Computed values

A surface O atom (bonded to Si, and to Si of the adsorbate; 0.4 Å below the adsorbate-free surface's top heavy atom) beside the adsorbed product of the step O-H* + SiMe3(OEt) → O-SiMe2(OEt)* + CH4 on OH-terminated amorphous SiO$_{2}$ (4.1 OH nm⁻²) (coverage 0.69 per nm²) was studied in r2SCAN+rVV10 (remark: one small patch, and a learned potential made the glass; the surface is metastable, as it has a lower form; the product may have lower forms), where its d(O–Si) equals 1.60 Å and its O(surface)-Si(adsorbate) bond distance equals 1.65 Å.